Compound; Symmetry; Functional; Result
KPtPaSe₃; Cmcm, no. 63; r²SCAN+rVV10; "distance between the nearest platinum and selenium atoms 2.53 Å; distance between the nearest protactinium and selenium atoms 2.81 Å; distance between the nearest potassium and selenium atoms 3.27 Å"
Ca₄Pd₂N; I4/mmm, no. 139; r2SCAN; "distance between the nearest calcium and nitrogen atoms 2.36 Å; distance between the nearest calcium and palladium atoms 2.89 Å"
NaEuTiNbO6F; Imma; r2SCAN; "distance between the nearest titanium and oxygen atoms 1.95 Å; distance between the nearest niobium and oxygen atoms 1.98 Å; distance between the nearest sodium and fluorine atoms 2.18 Å; distance between the nearest europium and fluorine atoms 2.27 Å"
HgH₄TeO₆; Pna2₁, no. 33; r²SCAN+rVV10; "distance between the nearest hydrogen and oxygen atoms 0.99 Å; distance between the nearest tellurium and oxygen atoms 1.91 Å; distance between the nearest mercury and oxygen atoms 2.03 Å"
C₂₂H₂₄N₄O₄Zn; P1̄, no. 2; r²SCAN+rVV10; "distance between the nearest hydrogen and carbon atoms 1.08 Å; distance between the nearest carbon and oxygen atoms 1.27 Å; distance between the nearest nitrogen and carbon atoms 1.29 Å; nearest-neighbour C–C distance 1.38 Å; distance between the nearest zinc and oxygen atoms 2.05 Å"
CuSiF₆·4H₂O; P2₁/c, no. 14; r²SCAN+rVV10; "distance between the nearest hydrogen and oxygen atoms 0.97 Å; distance between the nearest hydrogen and fluorine atoms 1.60 Å; distance between the nearest silicon and fluorine atoms 1.69 Å; distance between the nearest copper and oxygen atoms 1.96 Å"
Ba2Zn2I; R-3m; r²SCAN+rVV10; "nearest-neighbour Zn–Zn distance 2.66 Å; distance between the nearest barium and zinc atoms 3.42 Å; distance between the nearest barium and iodine atoms 3.66 Å"
HfTaIr₆; P4/mmm, no. 123; r2SCAN; "nearest-neighbour Ir–Ir distance 2.72 Å; distance between the nearest tantalum and iridium atoms 2.75 Å; distance between the nearest hafnium and iridium atoms 2.77 Å"